DFT results

At the LAK on r²SCAN geometries level, an In atom (bonded to 5 O; 3.05 Å from the defect) at an O vacancy holding one H (charge -1; as H on metal; the missing O was bonded to 2 In, 1 Ga and 1 Zn; nearest metals Zn at 2.1 Å, Ga at 2.2 Å, In at 2.6 Å, Ga at 3.2 Å and In at 3.2 Å) in reduced-density amorphous InGaZnO4 (ρ = 4.75 g cm⁻³) (remark: such values missed their lab check, which had only other elements; a learned potential made the glass; it may ionize in a larger cell; metals trap two of the electrons, and in HSE06 such forms are almost never as stable as charge +1; includes a lasting rearrangement of the glass) shows a quadrupole coupling C_Q of ¹¹⁵In of -115 MHz.